First-principles data

Q: What does r2SCAN+rVV10 give for a two-dimensional (2D) nanosheet of tetragonal Ni5GeS2 (space group I4/mmm) (N = 2 layers)?
A: The work function Φ is 5.32 eV.